Simulation summary

| crystal | space group | method | result |
|---|---|---|---|
| LiNiPt2 | Cmmm | r2SCAN | largest spin moment within a sphere 0.79 μB |
| orthorhombic Ba₂FeUS₅ | Cmc2₁ | r2SCAN+rVV10 | largest spin moment within a sphere 3.21 μB; best other order less best altermagnet -5.0 meV per magnetic atom |